Calculated properties

[LAK with a full core hole on r2SCAN geometries] InGaZnO4 (amorphous, low density, 4.75 g/cm³), hydroxyl's O at interstitial H (charge +1) (remark: such values missed their lab check; a learned potential made the glass; some sites aren't minima in HSE06; some sites include a lasting rearrangement of the glass): shift of the centroid of the O K-edge absorption (relative to the same atom without the defect, mean over the 3 sites where it's bonded to 2 In and 1 Ga) = 1.12 eV, shift of the centroid of the O K-edge absorption (relative to the same atom without the defect, mean over the 3 sites where it's bonded to 3 In) = 1.02 eV, shift of the centroid of the O K-edge absorption (relative to the same atom without the defect, mean over the 3 sites where it's bonded to 1 In and 1 Ga) = 0.92 eV, shift of the centroid of the O K-edge absorption (relative to the same atom without the defect, mean over the 4 sites where it's bonded to 1 In, 1 Ga and 1 Zn) = 0.79 eV, shift of the centroid of the O K-edge absorption (relative to the same atom without the defect, mean over the 7 sites where it's bonded to 1 In and 2 Zn) = 0.86 eV
[r2SCAN+rVV10] hydroxylated monoclinic ZrO2(-111), with 4.5 bridging OH per nm², reaction O-H* + AlEt3 → O-AlEt2* + C2H6 (first ligand exchange), 1.33 nm² cell (remark: not checked against measurements; includes a rearrangement of the surface): adsorption energy before reaction (negative if bound) = -2.23 eV
[harmonic transition-state theory on optB88-vdW//rev-vdW-DF2] step RuCl4* + Si* → RuCl3* + SiCl* on Ru(0001) with a preadsorbed Si coverage of 11.8 nm⁻², 1.02 nm² cell (remark: the same calculation in rev-vdW-DF2 missed its lab check on clean surfaces' barriers; it may split as it lands; the layer has a lower arrangement that the search missed; the barrier may be too high, as the path starts above the reactants' lowest state; the surface itself rearranges; a lower path, on which other bonds change too, may exist; only an estimate, as no saddle converged; may be too fast, as any rise to the separated fragments isn't counted): log10 of the forward rate constant in s⁻¹ (200 °C, per site at unit coverages) = -2.4, log10 of the forward rate constant in s⁻¹ (300 °C, per site at unit coverages) = 0.4, log10 of the forward rate constant in s⁻¹ (400 °C, per site at unit coverages) = 2.4
[RPBE] a single Mn adatom on Cu(111) under 3% of biaxial tension (remark: the same calculation in r2SCAN+rVV10 missed its lab check on metal adatoms): adsorption energy from the free atom (negative if bound) = -1.999 eV
[HSE] Zn-for-Ga substitution at a Ga dangling bond with three N back-bonds near the interface of Si3N4 on polar GaN surfaces, 0.6 Å into the GaN from interface 1, the Ga face, (0001), of GaN against Si3N4 (remark: one site in one model): net spin moment (charge state 0) = 0.00 μB, length of the Zn atom's shortest bond, to N (charge state 0) = 1.942 Å, intrinsic atomic orbital (IAO) charge of the Zn atom (charge state 0) = 1.45 e
[optB86b-vdW] SnSSe (Se/Sn/S, bottom to top) atop monolayer SnS2, AbC AcB stacking, sites lettered from the bottom, anions in capitals, strained to a common lattice (remark: not checked against measurements): valence band maximum relative to the vacuum above = -6.337 eV, conduction band minimum relative to the vacuum above = -5.716 eV
[r2SCAN with semicore states] amorphous multicomponent oxide with In, Ga and Zn cations in a mole ratio of 5:1:6, Ga atom (bonded to 4 O at 1.81 to 1.89 Å), defect-free, quenched sample 7 (remark: such values missed their lab check; a learned potential made the glass): quadrupole coupling C_Q of ⁷¹Ga = -18.1 MHz
[ωB97M-V//r2SCAN+rVV10] OH-covered bixbyite In2O3(111), bridging OH site density 3.4 per nm², reaction O-InMe2* + O → O-InOMe* + Me (ligand's substitution by a radical; following O-H* + InMe3 → O-InMe2* + CH4; the grafted In is bonded to one O and one OH of the surface), 1.78 nm² cell (remark: not checked against measurements): reaction energy (from the separated reactants to the separated products) = -0.30 eV, reaction energy (from the separated reactants to the adsorbed products, before desorption) = -0.59 eV, desorption energy of the gaseous product = 0.29 eV
[transition-state theory with Eckart tunneling on r2SCAN-D4//ωB97X-D3(BJ)] gas-phase reaction Hf(MeCp)2(CH3)2 + cyclo[CH2SiH2CH2SiH2] → Hf(CH2SiH2CH2SiH2(cyclo[CHCHCHCHC(CH3)]))(MeCp)(CH3)2, second reactant: a molecular model of a carbosilane ring of two Si; surface modeled: a low-k organosilicate (remark: not checked against measurements; another of the model's groups binds in the highest saddle, which may lie too low; part of the path wasn't followed, so the barrier may be higher): log10 of the rate constant in cm³ molecule⁻¹ s⁻¹ (100 °C, high-pressure limit) = -45.7, log10 of the rate constant in cm³ molecule⁻¹ s⁻¹ (200 °C, high-pressure limit) = -39.4, log10 of the rate constant in cm³ molecule⁻¹ s⁻¹ (300 °C, high-pressure limit) = -35.4, log10 of the rate constant in cm³ molecule⁻¹ s⁻¹ (400 °C, high-pressure limit) = -32.5
[r2SCAN+rVV10] clean Co(0001) surface, band of the bend of CH bonded to two C and Co (mixed with the bend of CH bonded to two C; the highest in wavenumber of 3 such; 2 modes per cell) at the reacting site after the step aniline → NHPh* + H* (aniline dissociates at a bond to H), 0.8 nm² cell (remark: the product may have lower forms): share of the named motion in the band = 32 %
[r2SCAN+rVV10] WF6 adsorbed at the bare (10-10) face of β-Si3N4, coverage 0.76 per nm², intact (remark: the gap nearly closes, so it's sensitive to the cell and method; at best metastable, as a reacted form is lower in r2SCAN+rVV10; a bond of the surface opens): net Bader charge on the adsorbate = -0.97 e, vacuum level shift on adsorption = -0.53 eV, magnitude of the adsorbate's Hirshfeld spin moment = 1.07 μB
[HSE] rutile GeO2 in P42/mnm, As on Ge's site next to a vacancy of O, charge 0, spin 1/2, about Cs symmetry, nucleus: As with 5 O at 1.90 to 2.00 Å, part of the defect, 2.79 Å from the atom with the most spin (remark: this charge is never the stable one; the isotropic part lacks core polarization; in a test radical the isotropic part was over 25% off the all-electron value): principal ⁷⁵As hyperfine value (smallest in size) = 2240 MHz, principal ⁷⁵As hyperfine value (middle in size) = 2265 MHz, principal ⁷⁵As hyperfine value (largest in size) = 2271 MHz
[r2SCAN+rVV10] wurtzite ZnO(0001) carrying 5.6 bridging OH groups per nm², etch step *Zn + *OH + HF(g) + H2O(g) → *Zn-F + H2O(g) + H2O(g) (HF turning OH into H2O, with H2O as the proton's relay), 1.08 nm² cell (remark: other bonds change too; the polar slab has an unscreened field; the saddle covers only a later part of the step; so low a frequency is only rough): lower bound on the transition state's imaginary frequency = 111 cm-1
[r2SCAN molecular dynamics] Si0.5Ge0.5(100)-(2×1), with one H on each dimer atom, then modified (added HCl: 3.3 per nm²), recoil ejection of SiHCl from the surface, kick along the outward normal to the group SiHCl as a whole, which has 2 Si-Ge bonds to the surface and whose Si lies 3.49 Å below the highest atom, 1.22 nm² cell at 0 K, one trajectory after a recoil of 5.953 eV: force pulling the SiHCl back (at 244 fs) = 0.04 eV/Å
[r²SCAN] germanium-I, Sb-As pair (Sb_Ge–As_Ge), at the measured lattice, charge 0, atom: As with 5 Ge at 2.43 to 3.14 Å, part of the defect: Bader charge of As (ground state) = -0.40 e
[PBE0-D3(BJ) on r2SCAN+rVV10 geometries] a-Si4O5N2, reaction Si-O + H2 → Si-H + H-O of one molecule with one Si-O bond, at one 1.65 Å bond picked for a low transition state and for a low product, with the attacked Si bonded to 2 O and 2 N, and the leaving O to 2 Si at an angle of 91° to the bond (remark: barely checked against measurements; a learned potential made the glass; other bonds change too; probably about 0.2 eV too low, to judge by coupled cluster on molecules): transition-state energy (relative to the free gas and the empty glass) = 1.28 eV, activation barrier (from the molecule's lowest state beside the bond) = 0.81 eV
[HSE06 on r2SCAN+rVV10 geometries] polar orthorhombic (Pca21) HfO2 with Y on 9.38% of the cation sites and V on 9.38% of the cation sites, stress-free, one quasi-random Hf26Y3V3O64 cell, uniform polarization reversal with oxygen crossing the cation planes, through Pbcm (remark: not checked against measurements): switching barrier = 159.7 meV per formula unit
[r2SCAN+rVV10] antipolar orthorhombic (Pbca) Hf0.5Zr0.5O2 with Y on 12.5% of the cation sites and compensating vacancies on 3.12% of the O sites, clamped to the polar phase's (111) plane at +2% biaxial strain, in its own lowest orientation, one quasi-random Hf14Zr14Y4O62 cell (remark: not checked against measurements): shortest edge of the pseudocubic cell = 5.109 Å, middle edge of the pseudocubic cell = 5.167 Å, longest edge of the pseudocubic cell = 5.273 Å
[r2SCAN+rVV10] γ-InSe (R3m) with 3.12 at.% of the In sublattice occupied by Cd (5.3×10^20 cm^-3), bulk layered crystal, periodic array of neutral dopants, site beside 3 Se and 1 In (in its layer's lower half, along z), at the undoped r2SCAN+rVV10 lattice, site symmetry 3m (remark: not checked against measurements; another form is close in energy, and other methods may prefer it): mean nearest-neighbor distance of Cd = 2.685 Å, shortest nearest-neighbor distance of Cd = 2.663 Å, longest nearest-neighbor distance of Cd = 2.753 Å, displacement of Cd from the lattice site = 0.09 Å, mean nearest-neighbor distance of the replaced atom in the undoped host = 2.680 Å, mean linear lattice strain if the cell were freed = -0.182 %
[PBEsol on HSE06 geometries] C in Fd-3m, Sc on C's site, charge 0, spin 1/2, about Cs symmetry, nucleus: C with 4 C at 1.46 to 1.56 Å, 1.46 Å from the atom with the most spin, mean of 2 alike: isotropic ¹³C hyperfine coupling a = -2.24 MHz, axial ¹³C hyperfine coupling b (A∥ = a + 2b) = 1.02 MHz, net spin on the atom (in its Voronoi cell) = 0.003 electrons
[r2SCAN+rVV10] Ni/Ag(100), single adatom at a close-packed step (remark: this method missed its lab check on metal adatoms; functionals disagree on its spin; one such structure, met by chance): adsorption energy from the free atom, once it has entered or rearranged the surface = -3.405 eV
[r2SCAN+rVV10//rev-vdW-DF2] the reaction Si3H8* → SiH3SiHSiH3* + H* on Ni/Si-terminated NiSi(111) precovered with 8.6 CO per nm², 1.16 nm² cell (remark: the same calculation in rev-vdW-DF2 missed its lab check on clean surfaces' barriers; the surface itself rearranges; the layer rearranges into a higher form than its reference, and a lower one may exist; the barrier may be too high, as the path starts above the reactants' lowest state): reverse activation barrier from the separately adsorbed products = 1.28 eV
[r2SCAN with half a core hole] amorphous multicomponent oxide with In, Ga and Zn cations in a mole ratio of 3:1:2, O atom (neighbours Ga at 1.85 Å (which has 4 O), Zn at 2.00 Å (3 O), In at 2.05 Å (5 O), Zn at 2.42 Å (6 O); 2.78 Å from the defect) at an O vacancy (charge 0; the missing O was bonded to 1 In and 2 Zn; nearest metals Zn at 1.7 Å, Zn at 1.8 Å, In at 1.8 Å, In at 3.2 Å and Ga at 3.5 Å), 1 eV broadening, energy scale calibrated to ZnO's measured peak (remark: not checked against measurements; a learned potential made the glass): peak cross-section of the O K-edge absorption (1st of 2 peaks) = 1.16 Mb, peak cross-section of the O K-edge absorption (2nd of 2 peaks) = 0.81 Mb
[r2SCAN-D4/SMD//B3LYP-D4] wet-etch reaction in which aqueous HF2⁻ breaks the Si-Si bond of silicon modeled as a Si(SiH3)(OH)2-SiH3 cluster, 4 further explicit waters, etchant at 1 mol/L, associative path (remark: this method missed its lab check): Gibbs energy of the third intermediate relative to the separated reactants (with the bond broken and a new group on the center, 25 °C) = 23.1 kJ/mol, Gibbs energy of the product complex relative to the separated reactants (25 °C) = -104.7 kJ/mol
[PBEsol on HSE06 geometries] 2H-aluminum nitride, Zn-Ga pair (Zn_Al–Ga_Al), charge +1, spin 1, about Cs symmetry: net spin on all the Al atoms = 0.05 electrons, net spin on all the Ga atoms = 0.00 electrons, net spin on all the N atoms = 1.84 electrons, net spin on all the Zn atoms = 0.11 electrons
[rev-vdW-DF2] CH3C(CH)C(CH2)CH3* on Al/Ru-terminated RuAl(110): shortest bond from adsorbate C to surface Ru = 2.10 Å, shortest bond from adsorbate C to surface Al = 2.21 Å, longest C-C bond length within the adsorbate = 1.51 Å
[PBEsol ΔSCF on r2SCAN+rVV10 geometries] TiN(111) with a complete NH monolayer at the would-be N positions, Cl atom (in AlCl2; bonded to Al; accepting an H bond from N; one of 2 alike) of the adsorbed product of the step N-H* + AlCl3 → N-AlCl2* + HCl, coverage 1.08 per nm² (remark: its lab check passed, but had no case like this; an idealized termination; the product may have lower forms): core-level Cl 2p3/2 binding energy (from the Fermi level, calibrated to one measured line) = 199.16 eV
[HSE] gallium occupying an arsenic lattice site near the interface of Al2O3 on As-terminated GaAs(001), 1.5 Å into the GaAs from interface 2, the lower As-terminated (001) face of GaAs against Al2O3, at a site bonded to 1 Al + 1 As + 2 Ga (remark: one site in one model; this method missed its lab check): isotropic Ga-69 hyperfine coupling of the atom with the most spin (charge state -1) = 62.8 MHz
[r²SCAN] monolayer Al2SSe2 in the α-In2Se3 structure with atomic sequence Se–Al–S–Al–Se from bottom to top, relaxed from a polar start, fourfold metal below and sixfold above (remark: not checked against measurements): lattice constant = 3.712 Å, thickness between its outer atomic planes = 6.00 Å, height of the middle anion above the metals' mean = 0.341 Å, out-of-plane 2D polarization (positive upward) = -18.27 pC/m, electrostatic potential step (vacuum above minus below) = -2.063 V
[binary-encounter-Bethe (BEB) theory on Hartree-Fock orbitals with an ωB97M-V threshold] gaseous Co(CO)(NO)(thf), name: carbonyl(nitrosyl)(tetrahydrofuran)cobalt (remark: not checked against measurements; its ionization threshold is unsure; Hartree-Fock's electronic state differs from DFT's, so it's rougher; spin-contaminated): total electron-impact ionization cross section at 50 eV = 16.3 Å², total electron-impact ionization cross section at 70 eV = 18.3 Å², total electron-impact ionization cross section at 100 eV = 18.7 Å², total electron-impact ionization cross section at 200 eV = 16.2 Å², total electron-impact ionization cross section at 500 eV = 10.2 Å², total electron-impact ionization cross section at 1000 eV = 6.40 Å²
[GGA-PBEsol] Mg at the coincidence interface of Rh(111) with β-Si3N4(0001), one solute atom per 1.56 nm², matched at 25:3 surface cells, rotated by 30°, Si3N4 strained by 2% and 2% (remark: the same calculation in r2SCAN missed its lab check; an idealized interface, with no sites tried inside the Si3N4; the fracture surfaces are metastable): Rice-Wang change in the work of separation per solute atom (negative if embrittling) (solute on the Rh fracture surface) = 0.10 eV
[RPBE on r2SCAN geometries] copper dialuminide (CuAl2) in I4/mcm, no. 140, Co diffusion via vacancies, starting from Co on Al's site and a vacancy of Al, whose lowest pair has Co moved to Cu's site (remark: not checked against measurements; activation energies built on it missed their lab check): migration barrier (in all three dimensions) = 1.14 eV, top of the highest hop in which the guest moves (above the lowest guest-vacancy pair) = 1.14 eV